Compound  Symmetry  System  Functional  Remark  Principal ¹⁷⁷Hf hyperfine value (smallest in size) [MHz]  Principal ¹⁷⁷Hf hyperfine value (middle in size) [MHz]  Principal ¹⁷⁷Hf hyperfine value (largest in size) [MHz]
monoclinic HfO2  P21/c  Ir on Hf's site, charge +2, spin 3/2, about C1 symmetry, nucleus: Hf with 7 O at 2.03 to 2.23 Å, 3.21 Å from the atom with the most spin  HSE06  hardly checked against measurements for such a metal; the ground state is unsure; the isotropic part lacks core polarization  5.15  5.49  7.95